{"compound": "cubic Al₂CoFe", "space_group": "Fm3̄m", "method": "PET-OMAD-S (machine-learned potential)", "volume [Å³ per atom]": 11.3}
{"compound": "rhombohedral Al₃GaP₂Sb₂", "space_group": "R3m", "system": "under +3.6% shear between [112̄0] and [11̄00]", "method": "DFT-r2SCAN", "energy relative to the unstrained cell [meV/atom]": 4.188, "shear stress [GPa]": 1.488}